{"compound": "(110) Cs4TlCl5 surface", "space_group": "I4", "system": "15.1 Å thin film", "method": "r²SCAN", "surface energy [J/m2]": 0.17}
{"compound": "ordered AlSb0.75P0.25", "space_group": "P-43m", "method": "GGA-PBEsol", "volume [Å³/atom]": 26.8}
{"compound": "(110) Al2GeSe surface", "space_group": "I-42d", "system": "10.1 Å thin film", "method": "LDA", "electron affinity [eV]": 4.64}
{"compound": "PdPtGe", "space_group": "P4/nmm", "system": "neutral He interstitial, 24-atom cell", "method": "GGA-PBEsol", "density of states within about 0.4 eV of the Fermi level [states/eV per atom]": 0.212}
{"compound": "Au3Ag", "space_group": "Cmmm", "system": "Li replacing Ag, 1 out of 8", "method": "LDA", "remark": "doubtful: it includes the strain energy of another functional's geometry", "substitution energy [eV]": -1.06}
{"compound": "Al8C3N4", "space_group": "R-3m", "system": "As replacing Al (next to 1 N), 1 out of 24", "method": "MACE-MPA-0 (machine-learned potential)", "substitution energy [eV]": 3.48}
{"compound": "CaCu2Si", "space_group": "R-3m", "system": "(11-20) surface, 8.1 Å film", "method": "HSE", "remark": "doubtful: it includes the strain energy of another functional's geometry", "surface energy [J/m2]": 1.13}
{"compound": "RaAgPoF", "space_group": "P4/nmm", "system": "(100) surface, 9.4 Å film", "method": "r²SCAN", "ionization potential [eV]": 3.65}